Computed values

- clean cobalt (0001) surface, reaction MoO2Cl2 → MoO2Cl* + Cl*, in-plane cell area 0.84 nm², pressure of the gas 10 Pa: transition-state theory on optB88-vdW//r2SCAN+rVV10 (remark: r2SCAN+rVV10 missed its lab check on sticking probabilities; an upper limit; no saddle was found) log10 of the net rate per site in s⁻¹ at 150 °C, ignoring competing reactions 4.3, log10 of the net rate per site in s⁻¹ at 250 °C, ignoring competing reactions 4.2, log10 of the net rate per site in s⁻¹ at 350 °C, ignoring competing reactions 4.2, log10 of the net rate per site in s⁻¹ at 450 °C, ignoring competing reactions 4.1
- amorphous Ga-Zn oxide (Ga:Zn = 1:5), Zn atom (neighbours O at 1.93, 1.93 and 1.94 Å; nearest metal Zn at 2.88 Å; 1.83 Å from the defect) at an O vacancy (charge +1; the missing O was bonded to 4 Zn; nearest metals Zn at 1.8 Å, Zn at 2.1 Å, Zn at 2.3 Å, Zn at 2.5 Å and Zn at 3.4 Å): LAK on r2SCAN geometries (remark: not checked against measurements; a learned potential made the glass; the isotropic part lacks core polarization; this form is never the stable one in HSE06) isotropic ⁶⁷Zn hyperfine coupling constant 76.0 MHz, principal value of A(⁶⁷Zn) with the smallest magnitude 67.0 MHz, principal ⁶⁷Zn hyperfine coupling constant of intermediate magnitude 71.0 MHz, largest-magnitude principal value of the ⁶⁷Zn hyperfine tensor 89.0 MHz
- AlN(0001), with NH2 on three in four of the top Al atoms and NH3 on the rest, carrying the product of N-H* + Ru(EtCp)2 → N-Ru(EtCp)* + EtCpH, reaction Ru(EtCp)* + H2 → RuH* + EtCpH, in-plane cell area 1.00 nm², pressure of the gas 10 Pa: transition-state theory on HSE06-D3(BJ)//r2SCAN+rVV10 (remark: not checked against measurements; a higher saddle may lie on the way; a structure isn't fully relaxed; the polar slab has an unscreened field; the precursor's own reaction is doubtful; the product can fall back, so it assumes a further step that takes 1 s; the reference surface relaxed to a lower form) log10 of the net rate per site in s⁻¹ at 150 °C, ignoring competing reactions -23.7, log10 of the net rate per site in s⁻¹ at 250 °C, ignoring competing reactions -21.2, log10 of the net rate per site in s⁻¹ at 350 °C, ignoring competing reactions -17.5, log10 of the net rate per site in s⁻¹ at 450 °C, ignoring competing reactions -14.0
- H₃PO₄-induced Si-Br cleavage in Si(SiH₃)₃-Br (halogen-etched Si cluster model, aqueous), extra explicit waters: 3, etchant: 1 M, mechanism: associative: LC-ωPBE-D3(BJ)/SMD//B3LYP-D4 (remark: this method missed its lab check; rough, as its top isn't a saddle) maximum Gibbs energy rise from the reactants or any minimum to a later transition state at 25 °C 53.5 kJ mol⁻¹, decadic logarithm of the Eyring–Polanyi rate per bond in s⁻¹ at 25 °C with etchant at 1 mol dm⁻³ 3.4
- aqueous SiHF-Si on an edge of a ten-atom cage cut from silicon and capped with H, as on a (100) face, before any attack on the bond shown by the dash: ωB97M-V/SMD//B3LYP-D4 WBI of the Si–Si bond to the leaving group 0.96, IAO atomic charge at the Si centre 0.78 e, IAO partial charge of the leaving silicon atom -0.01 e, HOMO energy -9.369 eV, energy of the lowest unoccupied molecular orbital (which may be diffuse) 0.244 eV
- clean copper (111) surface, HfCl4 adsorbed on a full inhibitor layer of methanethiol (bound by MeSH → CH3S* + ½ H2; 6.1 per nm²), A = 1.48 nm² per cell: transition-state theory on r2SCAN+rVV10 (remark: not checked against measurements; the inhibitors move aside, over an unknown barrier; with estimated vibrations) molecular desorption activation energy from the local Arrhenius slope at 250 °C 0.96 eV, base-10 logarithm of the Arrhenius A factor for non-dissociative desorption in s⁻¹ at 250 °C 16.8, log10 k_des (k_des in s⁻¹) for desorption of the intact molecule at 150 °C 5.3, log10 k_des (k_des in s⁻¹) for desorption of the intact molecule at 250 °C 7.5, log10 k_des (k_des in s⁻¹) for desorption of the intact molecule at 350 °C 9.0
- TiN(001)/a-SiO₂/TiN(001) (+1.7 O/nm²), O atom (bonded to 2 Si at 1.64 to 1.68 Å and 1 Ti at 2.49 Å; 2.4 Å into the amorphous SiO2 from the electrode's outer plane) in a stack: r2SCAN ΔSCF (remark: atoms' shifts narrowly missed their lab check; one small model of the interface; the oxide's binding energies are probably too high) O 1s XPS peak position in binding energy (EF = 0, calibrated to one measured peak) 533.43 eV
- reaction Ru(tmm)* → Ru* + tmm* on Ru(10-15), tmm: trimethylenemethane: harmonic transition-state theory on RPBE//rev-vdW-DF2 (remark: the saddle is mainly another motion than the bond's breaking) log10(k1/s⁻¹), forward step, T = 200 °C 7.4, log10(k1/s⁻¹), forward step, T = 300 °C 8.3, log10(k1/s⁻¹), forward step, T = 400 °C 9.0, lg(k_rev/s⁻¹) at 300 °C, site-normalised, unit coverages 9.2
- reaction Mo(N(CH3)2)4* → Mo(CH3NCH2)(N(CH3)2)3* + H* on Mo(110) precovered with 9.1 NH per nm², in-plane cell area 1.75 nm²: RPBE//rev-vdW-DF2 (remark: the layer rearranges into a higher form than its reference, and a lower one may exist; the reactant is unbound in this method, so this means little) intrinsic activation energy of the surface step, from the adsorbed reactant 0.72 eV
- the gas-phase ion-pair formation e⁻ + Y(tBu)Cl2 → YCl2⁻ + tBu⁺ + e⁻: B2GP-PLYP-D3(BJ)//ωB97X-D3(BJ) (remark: not checked against measurements) thermochemical threshold Eth(0 K) 7.67 eV
- gaseous ZrCl3(SMe), name: trichloro(methanethiolato)zirconium: ωB97M-V without VV10//ωB97X-D3(BJ) total dipole moment 2.19 D
- tin on the gallium site with added hydrogen near the interface of a-HfO₂ on a-InGa₃Zn₂O₈, within non-crystalline InGa₃Zn₂O₈, 1.4 Å from interface no. 1: HISS (remark: one site in one model; includes a wider rearrangement of the stack; the passivant doesn't stay bonded at the defect; not checked against measurements) ΔE_pass relative to H₂ molecules, EF at mid-gap of a-InGa₃Zn₂O₈ (negative = exothermic) -2.67 eV
- β-Si₃N₄ (0001) facet functionalized with NH₂ at 6.0/nm² and NH at 6.0/nm², N atom (in Cl4H5HfN3Ta; bonded to 2 H and Hf; accepting an H bond from N) of the adsorbed product of the step Hf-N-H* + TaCl5 → Hf-N-TaCl4* + HCl (earlier: HfCl4 binds at N-H and loses Cl as HCl, then NH3 replaces the grafted group's Cl with NH2, releasing HCl (three times)), coverage 0.67 × 10¹⁴ cm⁻²: r2SCAN on r2SCAN+rVV10 geometries (remark: the product may have lower forms) N Bader charge (ground state) -1.39 e, Bader charge on N in the core-hole state, including the charge of the hole -1.24 e, increase in the adsorbate's Bader electron population with the core hole (an overestimate of the charge transfer) 0.19
- neutral Al atom interacting with a neutral Y atom in vacuum, lowest potential curve found, separated-atom asymptote set to zero: scalar-relativistic r2SCAN (remark: not checked against measurements) interatomic potential energy U(r) at r = 1.1 Å 73.16 eV, interatomic potential energy U(r) at r = 1.2 Å 49.47 eV, interatomic potential energy U(r) at r = 1.3 Å 32.95 eV, interatomic potential energy U(r) at r = 1.4 Å 21.97 eV, interatomic potential energy U(r) at r = 1.5 Å 14.70 eV, interatomic potential energy U(r) at r = 1.6 Å 9.862 eV
- IGZO (R3m, no. 160), Er substituting for Ga (ErGa): DFT (r2SCAN) Bader charge of the Er atom in charge state 0 2.14 e
- beryllium monoxide (P6₃mc, no. 186), slip by 1/3[1̄21̄0] on the (101̄0) plane, interplanar spacing at the slip plane 1.51 Å, 3% compressive strain normal to the slip plane, work against the constant normal stress included: LDA on r2SCAN geometries (remark: not checked against measurements) γus (normal relaxation only) 3108 mJ/m²
- reaction Ni(dmap)2(g) + 2 SiH4(g) → NiSi2(s) + CH3N(CH3)CH2C(CH3)O(g) + CH3NCH2(g) + 3/2 C2H2(g) + 11/2 H2(g) + H2O(g), dmap: 1-dimethylamino-2-propoxide: r2SCAN+rVV10//rev-vdW-DF2 (remark: this method missed its lab check, putting depositions too far uphill) ΔE_elec of reaction 4.71 eV, reaction free energy at 200 °C with each gas at 1 bar -1.12 eV, reaction free energy at 300 °C with each gas at 1 bar -2.17 eV, reaction free energy at 400 °C with each gas at 1 bar -3.23 eV
- atomic O adlayer on the Si-terminated ZrSi₂(021) surface (c < a < b), in-plane cell area 0.92 nm²: rev-vdW-DF2 (remark: the surface itself rearranges; may be far too high, as forms that rebuild the surface were set aside) electron work function at a surface coverage of 15.3 nm⁻² 5.46 eV, average Bader charge per adsorbate at a coverage of 15.3 nm⁻² -1.51 e, electron work function at a surface coverage of 17.5 nm⁻² 5.33 eV, average Bader charge per adsorbate at a coverage of 17.5 nm⁻² -1.52 e
- alpha-aluminum(III) oxide, S hopping between interstitial positions, path: the lowest for long-range travel, charge +2: hybrid DFT (HSE06) (remark: a rival form or path lies close; not checked against measurements) minimum eigenvalue of ΔPij = Pij(saddle) − ⟨Pij(ground state)⟩, averaged over orientations, P being the elastic dipole tensor (positive for expansion) -9.4 eV, middle eigenvalue of ΔP = P_saddle − ⟨P_ground state⟩, with ⟨ ⟩ the average over orientations (positive for lattice expansion) -1.1 eV, highest principal value of the activation elastic dipole tensor (saddle point minus orientation-averaged ground state, positive for expansion) 25.3 eV
- Si₄₄N₆₂H₂₆ model of a-SiN:H with 20% hydrogen content, one H2 molecule, at the bottleneck of one simulation cell, in a ring of 6 Si and 6 N, centered 1.23 Å from the nearest atom of the unperturbed glass, shortest contact H–H 1.65 Å: r2SCAN on r2SCAN+rVV10 geometries (remark: not checked against measurements; the glass is a bond-switching model) permeation energy barrier ΔE_perm (top of the easiest pathway through the glass, with the free gas as zero) 1.65 eV, migration barrier from the lowest-energy site to the highest saddle point on the most favorable path through the glass 1.72 eV
- a-SiO₂ slab with 4.1 surface OH per nm², reaction Mo(CO)6 → Mo(CO)5* + CO at a full inhibitor layer of CF3COOH (bound by CF3COOH + OH* → C2O2F3* + H2O; 3.4 per nm²), in-plane cell area 1.45 nm², pressure of the gas 10 Pa: transition-state theory on optB88-vdW//r2SCAN+rVV10 (remark: not checked against measurements; an unconfirmed saddle; one patch of a glass that a learned potential made; the slab has a lower form; with estimated vibrations) log10 of the net rate per site in s⁻¹ at 150 °C, ignoring competing reactions -11.5, log10 of the net rate per site in s⁻¹ at 250 °C, ignoring competing reactions -9.4, log10 of the net rate per site in s⁻¹ at 350 °C, ignoring competing reactions -7.9
- dissociation of adsorbed Al(C₂H₅)₃ into adsorbed Al(C₂H₅)₂ and C₂H₅ on Al-terminated θ-CuAl₂(001) with 4.1 preadsorbed C₂H₅ per nm², in-plane cell area 1.46 nm²: rev-vdW-DF2 (remark: the layer rearranges into a higher form than its reference, and a lower one may exist; getting through the layer probably has a higher barrier) breaking Al-C bond distance at the TS 2.89 angstrom, abs(ν_imag) at the TS, rigid slab 18 1/cm, net Bader charge of the adsorbate at the transition state -0.28 e, ZPE(TS) − ZPE(reactant state) 0.02 eV
- non-crystalline Ga-Zn oxide of metal composition Ga:Zn = 1:2, O atom (bonded to 4 Zn; 3.90 Å from the defect) at interstitial H (charge +1; as a hydroxyl; nearest metals Ga at 2.4 Å, Zn at 2.5 Å, Zn at 2.5 Å, Zn at 2.6 Å and Zn at 2.8 Å): LAK on r2SCAN geometries (remark: such values missed their lab check; a learned potential made the glass; includes a lasting rearrangement of the glass) C_Q (e²qQ/h) of ¹⁷O 3.69 MHz
- a shorted capacitor of polar (Pca21) ZrO2 (001) between N-ended MoN(0001) electrodes, 8 cation planes thick, NiAs-type MoN strained to fit the film, abrupt single-domain model, polarization counted from cubic fluorite, at the interface that the polarization points away from: r2SCAN+rVV10 (remark: not checked against measurements; the electrode is strained by up to 7.6%; an electrode reconstructed) surface density of contacts between the film's O and the electrode's Mo 7.5 per nm², minimum O(film)–Mo(electrode) interatomic distance d_min 2.02 angstrom, interatomic distance averaged over O(film)···Mo(electrode) contacts 2.02 angstrom, surface density of contacts between the film's Zr and the electrode's Mo 11.3 per nm², minimum Zr(film)–Mo(electrode) interatomic distance d_min 3.22 angstrom, interatomic distance averaged over Zr(film)···Mo(electrode) contacts 3.68 angstrom